With LAK with a full core hole on r2SCAN geometries, we obtain for an O atom (neighbours Zn at 2.03 Å (which has 4 O), Zn at 2.09 Å (4 O), In at 2.10 Å (6 O), In at 2.20 Å (6 O)) in amorphous In-Ga-Zn oxide (In:Ga:Zn = 4:2:3) (defect-free, quenched sample 5, 1 eV broadening, energy scale calibrated to ZnO's measured peak) (remark: not checked against measurements; a learned potential made the glass) a σ_peak (O K-edge absorption, 1st of 2 peaks) of 0.93 Mb and an O K-edge absorption cross section at the 2nd of 2 peaks of 0.94 Mb. With RPBE, we obtain for VN (Fm-3m) (in shear on (110) along [1-10], other stresses relaxed) (remark: in r2SCAN the structure is unstable, or nearly so, even before it's strained) a Cauchy shear stress at 21% shear strain of 24.0 GPa and a Cauchy shear stress at 24.5% shear strain of 23.3 GPa. With LAK with a full core hole on r2SCAN geometries, we obtain for an O atom (neighbours In at 2.08 Å (which has 5 O), In at 2.15 Å (6 O), In at 2.19 Å (6 O), In at 2.23 Å (6 O)) in a-InZnO (In:Zn = 2:1) (defect-free, quenched sample 4, 1 eV broadening, energy scale calibrated to ZnO's measured peak) (remark: such values missed their lab check; a learned potential made the glass) an oxygen K-edge XAS onset (0.25 Mb cross-section threshold) of 531.88 eV, a spectral centroid E_c of the oxygen K-edge absorption in the range 528 to 548 eV of 538.46 eV, a 1st peak energy in O K-XANES (of 2 peaks) of 533.8 eV and an absorption peak position E_peak at the O K edge (peak 2 of 2) of 538.1 eV. With ωB97M-V//ωB97X-D3(BJ), we obtain for gaseous CHF2CHF2 (name: 1,1,2,2-tetrafluoroethane) (remark: the ion is at best metastable) a F-centred 2p character of the orbital holding the additional electron in the fragmented anion of 24 %. With DFT-PBEsol, we obtain for the band of the O-H stretch of OH bonded to Si (one mode per cell) at the reacting site before the step O-SiMe3* + SiCl4 → O-SiCl3* + SiMe3Cl (earlier: SiMe3(NMe2) binds at O-H and loses NMe2 as HNMe2) on α-cristobalite SiO2(101) with 4.9 single silanols per nm² (1.6 nm² cell) (remark: such values missed their lab check in r2SCAN+rVV10) a vibrational frequency in the harmonic approximation of 3651 cm^-1. Calculations on the oxidation of the Ge–Ge bond in the germanium cluster model Ge(OH)F2–GeH3 by peracetic acid in aqueous solution (3 further explicit waters, etchant at 1 mol/L, a second alternative to the lowest path found, multistep oxidation) with LC-ωPBE-D3(BJ)/SMD//B3LYP-D4 (remark: this method missed its lab check; rough, as a constrained structure stands in for a saddle; ωB97M-V's barriers for Ge and SiGe are far above those from measured etch rates) yield a ΔG‡(25 °C, largest rise from reactants or any earlier minimum) of 131.4 kJ mol⁻¹. Calculations on the reaction W-O + HF → W-F + H-O of one molecule with one W-O bond in a-WO3 (at one 1.71 Å bond picked for a low transition state, with the attacked W bonded to 5 O, and the leaving O to 1 W, in the product) with r2SCAN+rVV10 (remark: a learned potential made the glass; other bonds change too; its cells are open ones, with large voids; the attacked bond doesn't fully break) yield a QTAIM charge of the attacked W center of 3.06 e, a net Bader charge on the departing O of -1.11 e, a net Bader charge on the reacting molecule's F of -0.74 e and a Bader charge of the transferred hydrogen of 0.66 e. With HISS, we obtain for a pair made of a Zr-on-Ga substitution and a Ga vacancy in β-gallium oxide (on the Ga site with 4 O neighbours at a mean 1.84 Å and the Ga site with 4 O neighbours at a mean 1.84 Å, net spin 2 μB at charge 0 and 1 μB at charge -1) (remark: it has rearranged away from the named sites; one charge is never the lowest (negative U); the host also self-traps holes; such values missed their lab check) a vertical emission energy for radiative hole capture at charge state -1 of 1.14 eV and an optical ionization energy (vertical) for hole detrapping from charge 0 of 4.03 eV. With harmonic transition-state theory on optB88-vdW//rev-vdW-DF2, we obtain for the elementary step Al(N(CH3)2)F* → N(CH3)2* + AlF* on Ni2Al3(10-11) (Al termination) (remark: the same calculation in rev-vdW-DF2 missed its lab check on barriers) a 200 °C forward rate constant, log10(k/s⁻¹) of 5.1, a 300 °C forward rate constant, log10(k/s⁻¹) of 6.5, a 400 °C forward rate constant, log10(k/s⁻¹) of 7.4 and a log10 of the reverse rate constant in s⁻¹ at 300 °C, per site at unit coverages of 4.6. Calculations on a pair made of a Ti-on-Hf substitution and interstitial H in hafnium oxide (Pca21) (charge +2, spin 1/2, about C1 symmetry, nucleus: O with 3 Hf at 2.01 to 2.20 Å, 4.97 Å from the atom with the most spin) with r2SCAN on HSE06 geometries (remark: the electron may be partly the host's own; in a test radical the isotropic part was over 25% off the all-electron value) yield a ¹⁷O isotropic hyperfine coupling constant of -5.07 MHz and a ¹⁷O anisotropic HFCC A_aniso (A∥ = A_iso + 2A_aniso) of -4.43 MHz. Calculations on vacancy-mediated migration of Pt in zirconium (P63/mmc) (on Zr's site, paired with a vacancy of Zr) with DFT-r2SCAN yield a Pt magnetic moment in the lowest-energy configuration of 0.01 Bohr magnetons, a relaxation volume in the lowest-energy state of -24.5 Å^3 and a nearest platinum-zirconium separation in the lowest-energy state of 2.91 Å. With DFT-r2SCAN, we obtain for Hf0.5Zr0.5O2, tetragonal, S.G. P42/nmc, cation sites 6.25% Ca and 12.5% Ta (stress-free, one quasi-random Hf13Zr13Ta4Ca2O64 cell) (remark: the same calculation in r2SCAN+rVV10 missed its lab check; the tetragonal cell is distorted, and is tetragonal only on average) a total energy difference with respect to the polar Pca2_1 polymorph of 23.8 meV per formula unit. With BEEF-vdW on rev-vdW-DF2 geometries, we obtain for an ordered monolayer of the alkyne C20H38 (R-C≡CH → RCC* + ½ H2, R = octadecyl) on bare Ag(111) substrate (4.63 molecules per nm², 1 per cell) (remark: not checked against measurements) an average reaction energy per adsorbate (uncoated surface and gas as reference, negative = favourable) of -0.78 eV and a substrate work function before coating of 4.64 eV. Calculations on the gas-phase reaction HfCpCl3 + B(OH)(OSiH3)2 → Hf(OB(OSiH3)2)Cl3 + CpH (second reactant: a molecular model of boron's hydroxyl; surface modeled: silica) with PBE0-D3(BJ)//ωB97X-D3(BJ) (remark: not checked against measurements; the new group bends back onto the metal, which a surface may not allow) yield an enthalpy change of the reaction at 298 K of 24.3 kJ mol⁻¹. With HSE06-D3(BJ)//r2SCAN+rVV10, we obtain for the reaction Zr* + 4 F* + 4 HI(g) → Zr vacancy + ZrI4(g) + 4 HF(g) at a top Zr atom (originally bonded to 6 F) on amorphous ZrF4 (1.39 nm² cell) (remark: r2SCAN+rVV10 missed its lab check on which materials etch; one site of one small amorphous model) a net reaction energy per atom removed of 3.47 eV. Calculations on Al(N(CH3)2)3 adsorbed on Al-terminated θ-CuAl2(001) precovered with 2.2 hfac per nm² (1.83 nm² cell, hfac: hexafluoroacetylacetonate) with rev-vdW-DF2 (remark: this method missed its lab check on clean surfaces; the surface itself rearranges; the layer rearranges into a higher form than its reference, and a lower one may exist; the layer has a lower arrangement that the search missed; the search may have missed a lower arrangement of the layer) yield an adsorption energy ΔE_ads (exothermic negative) of -1.33 eV. With r2SCAN + T-matrix and Boltzmann transport, we obtain for Fe on Si's site in 4H-SiC (P63mc) (4H polytype, hexagonal (h) Si site, charge +2, 2 unpaired electrons, no free-carrier scattering, 1e20 defects/cm³, averaged over directions) (remark: this method missed its lab check on dopants that give free carriers; leaves out scattering by the defect's spin or reorientation) a lattice thermal conductivity κ_L at 300 K in the mass-only approximation for defect scattering of 283 W/(m K). Calculations on a pair made of a Mg-on-Al substitution and a Zr-on-Al substitution in 2H-aluminum nitride (in its lowest form at each charge) with DD-r2SCAN (remark: not checked against measurements) yield a lowest principal value of the force dipole tensor at defect charge q = +1, Fermi level at the top of the valence band (positive when it dilates the crystal) of 16.9 eV, an intermediate principal value of the force dipole tensor (elastic dipole, positive for dilation of the crystal) in the +1 charge state, E_F at the valence band top of 19.8 eV and a P_1 in the +1 charge state for E_F = E_v (elastic dipole principal values ordered P_1 ≥ P_2 ≥ P_3, positive for dilatation of the crystal) of 20.0 eV. Calculations on subsurface interstitial O under the Al-terminated NiAl(100) surface (the most weakly bound atom of an adsorbed layer of 4.5 O atoms/nm² (3 per cell), with the others left on the surface, most stable site up to 2.15 Å deep) with RPBE on rescaled rev-vdW-DF2 geometries (remark: the same calculation in rev-vdW-DF2 missed its lab check on pure metals; the layer reconstructs the surface, and other reconstructions may be lower; a host atom moved far off its site) yield an energy relative to adsorbed O of 2.14 eV. With binary-encounter-Bethe (BEB) theory on G0W0 levels//ωB97X-D3(BJ), we obtain for gaseous Ir(MeCp) (name: (methylcyclopentadienyl)iridium) (remark: not checked against measurements) a total ionization cross section at an incident electron energy of 50 eV of 23.9 Å², a total ionization cross section at an incident electron energy of 70 eV of 24.5 Å², a total ionization cross section at an incident electron energy of 100 eV of 23.4 Å², a total ionization cross section at an incident electron energy of 200 eV of 18.3 Å², a total ionization cross section at an incident electron energy of 500 eV of 10.6 Å² and a total ionization cross section at an incident electron energy of 1000 eV of 6.40 Å². Calculations on the antipolar Pbca phase of HfO2 with Ca and W substituted on 3.12% and 3.12% of the cation sites, respectively (stress-free, one quasi-random Hf30CaWO64 cell) with DFT-PBEsol (remark: not checked against measurements) yield a total energy difference with respect to the polar Pca2_1 polymorph of -17.4 meV per formula unit. With DFT-r2SCAN, we obtain for a-In-Ga-Sn-O (In:Ga:Sn = 1:1:1) containing an H_i defect (charge -1, as a hydroxyl whose O is bonded to Ga at 1.92 Å, In at 2.22 Å, with the next O 2.51 Å from H) (remark: a learned potential made the glass; this method's wavenumbers just missed their lab check) a ν_O-H (harmonic) of 3692 cm^-1, a d(O–H) of 0.970 Å and a QTAIM charge of H of 0.59 e. Calculations on SiH2CH3 adsorbed on Si-terminated tetragonal MoSi2(112) precovered with 6.5 CH3 per nm² (1.24 nm² cell) with rev-vdW-DF2 (remark: this method missed its lab check on clean surfaces; the surface itself rearranges; the layer has a lower arrangement that the search missed; may include a further rebuilding of the surface) yield a formation energy E_f with respect to gaseous CH4, SiH4 and H2 of -0.01 eV and a change in E_ads with respect to the pristine surface (positive = less strongly bound) of 0.61 eV. With rev-vdW-DF2, we obtain for CH2CH2I on EtCp-precovered Ir(111) (1.9 EtCp/nm²) (1.61 nm² cell) an adsorbate net charge from Bader charge analysis of -0.02 e, a ΔΦ (after minus before adsorption) of -0.11 eV and a harmonic ν_max of the adsorbate of 2996 cm^-1.